Calculated properties

ordered Ba$_{0.25}$Sr$_{0.75}$Te (space group P4/mmm, tetragonal) by DFT (PBEsol) → heat of formation -1.74 eV/atom